Calculated properties

At the HSE level, AmYBa2O6 [Fm-3m] shows a calculated E_g of 3.29 eV.

According to r²SCAN, Mg4Rh3Au [R-3m] has a 4d-projected electron count per Rh site in the occupied bands of 8.9, an occupied Rh 4d band centre relative to E_F of -1.80 eV, a 5d-projected electron count per Au site in the occupied bands of 9.8 and an occupied Au 5d band centre relative to E_F of -5.19 eV.

According to r2SCAN+rVV10 shifted to the HSE06 gap, C12H12F6N4Si [P-1] has a refractive index at 589 nm for light polarized at 56° to a of 1.49, an index of refraction at 589 nm for light polarized 35° from the c-axis of 1.81 and a refractive index at 589 nm for light polarized at 38° to a of 1.98.

According to r2SCAN+rVV10, Ca5Ag2N2 [C2/m] has an intraband plasma frequency of 2.00 eV, an RMS Fermi velocity of 3.87 ×10⁵ m/s, a product of resistivity and mean free path of 52.4 ×10⁻¹⁶ Ω m², an ω_p,min of 1.65 eV, an ω_p,max of 2.39 eV and a resistivity–mean free path product along the best axis of 43.1 ×10⁻¹⁶ Ω m².